compound, space group, theory, remark, bulk modulus B_0 [GPa]
GaCu4Y5, P4/mmm, PET-MAD-S 1.6 (machine-learned potential), -, 68
B2 rhodium aluminide, Pm-3m, MACE-MPA-0 (machine-learned potential), -, 204
potassium manganese trichloride, P2_1/m, DFT (PBEsol), not the ground state, 13
GaNiIr2Ti3Si2, Amm2, DFT (PBEsol), -, 205
HfSc3, Pmmn, MACE-MPA-0 (machine-learned potential), -, 61
Au2Zr3Hf, P4mm, SevenNet-l3i5 (machine-learned potential), -, 125
Ni4TiZrSi12, C2/m, SevenNet-l3i5 (machine-learned potential), doubtful: it relaxed to a cell whose proportions differ from the given one's by over 8%, 142
Sn2AgLa8, C2/m, DFT (PBEsol), -, 37
ZrPtNi4, F-43m, SevenNet-l3i5 (machine-learned potential), -, 208
ilmenite-type ZnGeO3, R-3, rigid-ion Morse (force field), -, 192
Al8LaMg3, P3m1, PET-OMat-S (machine-learned potential), -, 65
Pd2Rb3CsH8, P-4, SevenNet-l3i5 (machine-learned potential), -, 14
Co4LaCaGe4, P4/mmm, PET-OMat-S (machine-learned potential), -, 98
W5Nb2Mo, Cmcm, PET-OMat-S (machine-learned potential), -, 258
Tl3AsSe2S, Cm, PET-OMAD-S (machine-learned potential), -, 23
In4IrCu, P4/mmm, hybrid DFT (HSE06), -, 86
Ir3VCa2, P6_3/mmc, PET-OMAD-S (machine-learned potential), -, 155
Hf5ScC6, C2/m, PET-OMat-S (machine-learned potential), -, 222
WV2B6, P6/mmm, MACE-MPA-0 (machine-learned potential), -, 318
Hg4S3Te, Pmn21, Stillinger-Weber (force field), -, 61
YHI2, R3m, PET-OMat-S+D3(BJ) (machine-learned potential), -, 29
Co2Fe7WVTi, Cm, PET-OMat-S (machine-learned potential), -, 114
Ge7Sb, R3m, DFT (r2SCAN), doubtful: the cell is unstable against strain in DFT, 73
In4CuPd, P4/mmm, hybrid DFT (HSE06), -, 72